DFT results

HSE06-D3(BJ)//r²SCAN+rVV10 run on amorphous Al₂O₃ with 7.2 OH/nm², reaction [C6H13S]* + Mo(CO)6 → [C6H13S]Mo(CO)5* + CO at a full inhibitor layer of hexanethiol (bound by HexSH + OH* → C6H13S* + H2O; 4.5 per nm²), 1.11 nm² surface unit cell (remark: not checked against measurements; from a constrained structure, not a true saddle; one patch of a glass that a learned potential made; the slab has a lower form) finished: apparent activation energy relative to the separated reactants = 2.76 eV, ΔE‡ (from the adsorbed state) = 3.25 eV
r²SCAN with HSE06 band edges run on 3C-silicon carbide (space group F-43m), cadmium-for-carbon substitution (CdC), under the most favourable growth conditions for the dopant, Δμ_Cd = 0 eV and Δμ_C = -0.59 eV relative to the elemental phases (remark: not converged with the cell's size; not checked against measurements) finished: defect formation energy of the 0 charge state for EF at the valence band edge = 9.36 eV, defect formation energy of the -1 charge state for EF at the valence band edge = 12.05 eV
r²SCAN-D4//ωB97X-D3(BJ) run on dissociative electron attachment to gas-phase FeH₂ yielding FeH⁻ + H (remark: not checked against measurements) finished: thermochemical onset at 0 K = 1.73 eV
DFT (LDA) run on HfO₂ (polar orthorhombic Pca2₁) doped with Dy on 6.25% of the cation sublattice and charge-balanced by vacancies on 1.56% of O sites, σ = 0, Hf₃₀Dy₂O₆₃ SQS (one configuration), homogeneous P reversal through P4_2/nmc (remark: not checked against measurements; the tetragonal structure is distorted) finished: polarization switching barrier = 60.8 meV per formula unit, energy difference between the reversed and initial states at fixed dopant positions = 17.3 meV per formula unit, spontaneous polarisation along c, taken as half the switched charge = 51.8 μC/cm²